Au₄MnTi (space group P4/mmm) / r2SCAN / interband ε2 (3 eV): 15 / interband ε2 (5 eV): 9.9
Cu₃Pd₃Sc₂ (space group Pmmm) / r2SCAN / wavelength (dip in reflectance): 670 nm / reflectance (dip in reflectance): 51 %
RhLaSb (space group Pnma) / r2SCAN / volume: 23.5 Å³/atom
BiSnPd₆ (space group P4/mmm) / r2SCAN / elastic constant (C11): 201 GPa / elastic constant (C12): 122 GPa / elastic constant (C13): 127 GPa / elastic constant (C33): 201 GPa / elastic constant (C44): 54.1 GPa / elastic constant (C66): 52.9 GPa
ZnCo₂Ta (space group Fm-3m) / r2SCAN / volume: 12.9 Å³/atom
Mo₂Y₂Ge₂C (space group C2/m) / r2SCAN / unscreened plasma energy of free electrons: 2.73 eV / least unscreened plasma energy over polarisations: 2.40 eV / lowest plasmon: 17.29 eV / sunlight absorbed by an opaque piece: 49 % / daylight through a 10 nm film: 23 % / width of hyperbolic range: 0.00 eV
AuNaP (space group C2/m) / r2SCAN / resistivity times mean free path along worst axis: 489 ×10⁻¹⁶ Ω m²
Sc4C2Bi (space group R-3m) / r2SCAN / wavelength (dip in reflectance): 440 nm / reflectance (dip in reflectance): 35 %
Ni₆FeMo (space group P4/mmm) / r2SCAN / wavelength (dip in reflectance): 450 nm / reflectance (dip in reflectance): 65 %
Sn₄Rh₆B (space group P6₃/mmc) / r2SCAN / shear modulus: 76.7 GPa / Young's modulus: 199 GPa / Poisson ratio: 0.30 / density: 9.76 g/cm³ / hydrostatic bulk modulus: 163 GPa / universal anisotropy index: 0.18
Ti₂Se₃ (space group P-31c) / r2SCAN / electrons per atom (filled shells, Ti 3d): 2.8 / band centre from the Fermi level (filled shells, Ti 3d): -2.75 eV / electrons per atom (filled shells, Se 4p): 4.6 / band centre from the Fermi level (filled shells, Se 4p): -3.86 eV
KHS₃ (space group P2₁) / r2SCAN / quadrupole coupling size (H): 0.079 MHz / highest NQR line (H): 0.063 MHz
C₁₃H₁₀CuN₂O₆ (space group P-1) / r2SCAN+rVV10 shifted to the HSE06 gap / refractive index at 589 nm (at 45° from a): 1.55 / refractive index at 589 nm (at 36° from c): 1.97 / refractive index at 589 nm (at 48° from b): 2.05
MnTeO2 (space group R-3m) / r2SCAN+U / states at the Fermi level: 0.28 per eV per atom
In₂Ag₈Mg (space group C2/m) / r2SCAN / bulk modulus: 88 GPa
Ga₅RuHf (space group P4/mmm) / r2SCAN / unscreened plasma energy of free electrons: 5.46 eV / least unscreened plasma energy over polarisations: 4.74 eV / lowest plasmon: 15.22 eV / sunlight absorbed by an opaque piece: 42 % / daylight through a 10 nm film: 28 % / width of hyperbolic range: 0.00 eV
CuPt₆Nb (space group P4/mmm) / r2SCAN / states at the Fermi level per eV per atom of its element (Nb 4d): 0.52 / states at the Fermi level per eV per atom of its element (Pt 5d): 0.83 / states at the Fermi level per eV per atom of its element (Cu 3d): 0.42
Ag2AlTi2S6 (space group C2/m) / HSE06 / computed least direct gap: 1.30 eV
Y6WTe2 (space group P-62m) / r2SCAN+rVV10 / field gradient Vzz (W): 12.9 ×10²¹ V/m² / field gradient's asymmetry (W): 0.00 / field gradient Vzz (Te): -2.45 ×10²¹ V/m² / field gradient's asymmetry (Te): 0.00
bayerite AlO₃H₃ / r2SCAN+rVV10 / gap slope with pressure: 112 meV/GPa / computed gap slope with log volume: -6.70 eV / computed least direct gap slope with log volume: -6.41 eV / hydrostatic bulk modulus: 59.9 GPa; vs experimental value: AlO3H3 (phase not stated): bulk modulus 49 GPa
ordered Mg₀.₅Cd₀.₅S (space group I-42d) / r2SCAN / nearest neighbours (Mg–S): 2.45 Å / nearest neighbours (Cd–S): 2.55 Å
Cu₂CeLi₂S₄ (space group C2/m) / r2SCAN / nearest neighbours (Cu–S): 2.28 Å / nearest neighbours (Li–S): 2.56 Å / nearest neighbours (Ce–S): 2.73 Å
ErTm5N6 (space group C2/m) / r2SCAN / distance to the next valence band: 0.00 eV
Sc₄SrTe₆ (space group Cmcm) / r2SCAN+rVV10 / nearest neighbours (Sc–Te): 2.86 Å / nearest neighbours (Sr–Te): 3.24 Å
ZrIn₂I₆ (space group R-3) / r2SCAN+rVV10 shifted to the HSE06 gap / refractive index at 589 nm (across c): 4.77 / refractive index at 589 nm (along c): 2.69
Pd₃CaBa₂Sb₄ (space group P-4m2) / r2SCAN+rVV10 / field gradient Vzz (Ba): 5.41 ×10²¹ V/m² / field gradient's asymmetry (Ba): 0.02 / quadrupole coupling size (Ba): 30.9 MHz / highest NQR line (Ba): 15.4 MHz / field gradient Vzz (Ca): -0.09 ×10²¹ V/m² / field gradient's asymmetry (Ca): 0.00
Sc3HfIr2 (space group Pmc21) / r2SCAN / bulk modulus: 106 GPa
Tb₂B₂C₃ (space group Cmmm) / r2SCAN / states at the Fermi level per eV per atom of its element (Tb 5d): 0.30 / states at the Fermi level per eV per atom of its element (B 2p): 0.049 / states at the Fermi level per eV per atom of its element (C 2p): 0.065
AlNi₄ (space group I4/m) / r2SCAN / resistivity times mean free path along worst axis: 10.2 ×10⁻¹⁶ Ω m² / spin polarisation of current: 71 %
Rb2Na4Be2O5 (space group P42/mnm) / r2SCAN + spin-orbit coupling / r2SCAN gap with the coupling: 3.19 eV
GaZn₂IrBa (space group P4/mmm) / r2SCAN (remark: metallic, and in good metals electrons carry most of the heat) / bulk over shear modulus: 2.19 / longitudinal sound speed: 4.14 km/s / transverse sound speed: 2.20 km/s / mean sound speed: 2.46 km/s / Debye temperature: 258 K / minimum lattice thermal conductivity: 0.59 W/(m K)
Ba2Pt6BP (space group R-3m) / r2SCAN / reflectance (450 nm): 47 % / reflectance (550 nm): 52 % / reflectance (633 nm): 54 % / reflectance (650 nm): 54 %